First-principles data

With HSE06 hybrid DFT, we obtain for a CGe2Si7(11-20) slab in #160 (5.6 Å thick film) a workfunction of 5.12 eV.